Compound	Space group	Case	Theory	Remark	Zr 3d core-electron binding energy shift (ΔCEBE) relative to the pristine lattice [eV]
monoclinic zirconium dioxide	P21/c	complex of Sr at the Zr position and H at an interstitial site, charge -1, atom: Zr with 7 O at 2.13 to 2.19 Å and 1 H at 2.31 Å, 2.3 Å from the defect	HSE06 ΔSCF on r2SCAN geometries	such values missed their lab check, which had only other elements	0.02